DFT results

compound, space group, case, functional, remark, result
AlSc₂InN₄, I4/mmm, -, DFT (PBEsol), without LO-TO splitting, maximum zone-center phonon frequency (no LO-TO splitting) 557 cm⁻¹
LaLuAl₂O₆, P-3m1, +0.75% (11-20) biaxial strain, DFT (PBE), -, volume 12.8 Å³ per atom
Cs₂LiBiCl₆, P4/mmm, -, PBEsol+D3(BJ), -, volume 29.5 Å³ per atom
Pb₃HfNb₂O₉, Cmmm, +1.2% (001) biaxial strain, DFT (r2SCAN), doubtful, strain energy E_s 4.348 meV atom⁻¹